DFT results

Cl6 Gd1 Mn1 [C2, monoclinic]; r²SCAN+U+rVV10; mean Bader atomic volume of gadolinium: 16.2 Å3; mean Bader atomic volume of manganese: 9.5 Å3; mean Bader atomic volume of chlorine: 30.7 Å3
CsCl-type RbBr [Pm3̄m, cubic]; r²SCAN+rVV10; mean Bader atomic volume of rubidium: 27.5 Å3; mean Bader atomic volume of bromine: 40.2 Å3
CaPt2Al3 [C2/m]; r2SCAN; mean Bader atomic volume of calcium: 13.5 Å3; mean Bader atomic volume of platinum: 35.7 Å3; mean Bader atomic volume of aluminum: 8.2 Å3
MnZrF6·5H2O [C2]; r²SCAN+U+rVV10; mean Bader atomic volume of manganese: 10.3 Å3; mean Bader atomic volume of zirconium: 9.2 Å3; mean Bader atomic volume of oxygen: 18.1 Å3; mean Bader atomic volume of hydrogen: 1.6 Å3; mean Bader atomic volume of fluorine: 13.9 Å3
Ca1 O12 Pt2 Sr7 [R32, rhombohedral]; r2SCAN; mean Bader atomic volume of strontium: 16.4 Å3; mean Bader atomic volume of calcium: 11.9 Å3; mean Bader atomic volume of platinum: 12.2 Å3; mean Bader atomic volume of oxygen: 14.1 Å3
Na3PaNp2Se6 [C2/m]; r²SCAN+rVV10; mean Bader atomic volume of sodium: 9.5 Å3; mean Bader atomic volume of protactinium: 22.2 Å3; mean Bader atomic volume of neptunium: 22.4 Å3; mean Bader atomic volume of selenium: 36.6 Å3
Ag1 B1 Ti1 [P3̄m1, trigonal]; r2SCAN; mean Bader atomic volume of titanium: 10.4 Å3; mean Bader atomic volume of silver: 20.1 Å3; mean Bader atomic volume of boron: 8.9 Å3
LaRu2SiC [Cmcm]; r2SCAN; mean Bader atomic volume of lanthanum: 19.1 Å3; mean Bader atomic volume of ruthenium: 17.5 Å3; mean Bader atomic volume of silicon: 14.4 Å3; mean Bader atomic volume of carbon: 11.8 Å3
Cl11 Hg5 Rb1 [C2/m, monoclinic]; r²SCAN+rVV10; mean Bader atomic volume of rubidium: 27.7 Å3; mean Bader atomic volume of mercury: 21.9 Å3; mean Bader atomic volume of chlorine: 29.1 Å3
Cu1 Ni9 V2 [P4/mmm, tetragonal]; r2SCAN; mean Bader atomic volume of vanadium: 8.9 Å3; mean Bader atomic volume of nickel: 11.2 Å3; mean Bader atomic volume of copper: 10.7 Å3
C₂₂H₂₆CdN₈O₆ [P1̄, triclinic]; r²SCAN+rVV10; mean Bader atomic volume of cadmium: 15.8 Å3; mean Bader atomic volume of carbon: 9.2 Å3; mean Bader atomic volume of oxygen: 15.7 Å3; mean Bader atomic volume of nitrogen: 11.3 Å3; mean Bader atomic volume of hydrogen: 5.8 Å3
Fe3 Sn5 Y2 [C2/m, monoclinic]; r2SCAN; mean Bader atomic volume of yttrium: 17.2 Å3; mean Bader atomic volume of iron: 16.0 Å3; mean Bader atomic volume of tin: 25.8 Å3
Ba1 Cu3 Ga1 S4 [P3₂21, trigonal]; r2SCAN; mean Bader atomic volume of barium: 25.3 Å3; mean Bader atomic volume of copper: 13.8 Å3; mean Bader atomic volume of gallium: 12.6 Å3; mean Bader atomic volume of sulfur: 24.8 Å3
B1 Ca1 Co1 [P4/nmm, tetragonal]; r²SCAN+rVV10; mean Bader atomic volume of calcium: 17.6 Å3; mean Bader atomic volume of cobalt: 11.9 Å3; mean Bader atomic volume of boron: 21.2 Å3
Ir1 La3 Zn3 [C2/m, monoclinic]; r2SCAN; mean Bader atomic volume of lanthanum: 25.7 Å3; mean Bader atomic volume of iridium: 26.5 Å3; mean Bader atomic volume of zinc: 23.0 Å3
C₄H₁₄Br₂N₂NiO₆ [P2₁/c, monoclinic]; r²SCAN+U+rVV10; mean Bader atomic volume of nitrogen: 12.6 Å3; mean Bader atomic volume of hydrogen: 3.3 Å3; mean Bader atomic volume of nickel: 8.9 Å3; mean Bader atomic volume of carbon: 6.5 Å3; mean Bader atomic volume of oxygen: 15.6 Å3; mean Bader atomic volume of bromine: 38.9 Å3